Q: What does r2SCAN with HSE06 band edges give for Zn on Ta's site in B-Ta2O5 in C2/c (in the growth that favours it most, with chemical potentials relative to the elements of -2.42 eV for Zn and -8.07 eV for Ta) (remark: not checked against measurements)?
A: The ΔEf(q = +2) with the Fermi energy at the VBM is 1.88 eV, the ΔEf(q = +1) with the Fermi energy at the VBM is 3.33 eV, the ΔEf(q = 0) with the Fermi energy at the VBM is 4.92 eV, the ΔEf(q = -1) with the Fermi energy at the VBM is 6.78 eV, the ΔEf(q = -3) with the Fermi energy at the VBM is 9.18 eV and the ΔHf (EF = E_VBM + Eg/2) is 2.07 eV.

Task: estimate the r2SCAN with HSE06 band edges result for Y on B's site in BN in F-43m (with chemical potentials relative to the elements of 0 eV for Y and 0 eV for B) (remark: not converged with the cell's size; not checked against measurements).
Answer: ΔEf(q = +2) with the Fermi energy at the VBM 9.29 eV, ΔEf(q = 0) with the Fermi energy at the VBM 9.84 eV and ΔHf (EF = E_VBM + Eg/2) 9.84 eV

Task: estimate the HSE06 result for interstitial Cr in tetragonal PbTiO₃ in P4mm, No. 99 (chemical potentials referenced to the elemental phases) (remark: a lower state may be missing; an unsure finite-size correction; a hybrid suits this metal reservoir poorly; not checked against measurements).
Answer: ΔEf(q = +6) with the Fermi energy at the VBM -5.05 eV

Q: What does r2SCAN with HSE06 band edges give for interstitial W in 3C-SiC in F-43m (in the growth that favours it most, with chemical potentials relative to the elements of -0.15 eV for W) (remark: a lower state may be missing; an unsure finite-size correction; not checked against measurements)?
A: The ΔEf(q = +4) with the Fermi energy at the VBM is 6.79 eV and the ΔEf(q = +3) with the Fermi energy at the VBM is 7.19 eV.